formula & symmetry & case & method & remark & result \\
\hline
amorphous O0.6667Ti0.3333 & - & titanium-site germanium & HSE & this method missed its lab check; a learned potential made the glass; only 2 of 6 sites gave a value & σ[ε_vert(-2→-1) − E_VBM] over sites 0.34 eV \\
CrCu3Au12 & P4/mmm & - & r2SCAN + SOC & - & μ_orb of Cr (spins ∥ c) -0.032 Bohr magnetons; Cr orbital magnetic moment (spin quantization axis along a) -0.028 Bohr magnetons \\
TiVPt2 & P4/mmm & - & r²SCAN & - & ρλ figure of merit along the worst transport axis 11.4 ×10⁻¹⁶ Ω m²; transport spin polarisation 9 % \\
SrYAl3O7 & Cmm2 & - & r²SCAN & signs depend on the cell's orientation & linear electro-optic coefficient r42 -0.14 pm/V \\
InAsS3 & Cmc21 & Gd on In's site, in the growth that favours it most & r2SCAN+rVV10 with HSE06 band edges & - & formation energy E_f of the defect with charge 0 for a Fermi level at the top of the valence band 0.74 eV; formation energy E_f of the defect with charge -1 for a Fermi level at the top of the valence band 2.51 eV; formation energy E_f of the defect with charge -2 for a Fermi level at the top of the valence band 3.57 eV \\
FeCoNi6 & P4/mmm & - & r2SCAN + SOC & - & magnetocrystalline anisotropy energy per unit volume -0.48 MJ/m³; MCA energy -0.032 meV per magnetic atom \\
Na4SrSi3O9 & R32 & - & r²SCAN & - & powder SHG coefficient 0.05 pm/V; maximum second-order NLO coefficient d for co-polarized fundamental and SH waves 0.07 pm/V; Miller's delta 0.014 pm/V \\
R-3m MgAl2Se4(0001) on R-3m Bi2Te2Se(0001) & - & - & r2SCAN+rVV10 with HSE06 band edges & this method missed its lab check & valence band offset of the film with respect to the substrate 0.07 eV; conduction band offset of the film with respect to the substrate 1.79 eV \\
YAu2Sn & P63/mmc & 197Au Mössbauer spectrum & r²SCAN & - & Au quadrupole splitting -0.52 mm/s; electric field gradient V_zz at Au -4.94 ×10²¹ V/m²; η_Q(Au) 0.00 \\
MnNiIr2 & I-4m2 & - & r²SCAN & - & size of the Ni NMR quadrupolar coupling C_Q 0.344 MHz; highest-frequency Ni NQR line 0.172 MHz \\
junction between yttrium scandate and YGa0.5Lu0.5O3, coherently strained to (001)-oriented Na0.5Ag0.5SbO3 & - & - & a dielectric-dependent hybrid + SOC & - & valence band offset of the first layer with respect to the second layer 0.050 eV \\
PdCu5Al2 & Pbam & - & r²SCAN & - & a* (CIELAB colour) 8 \\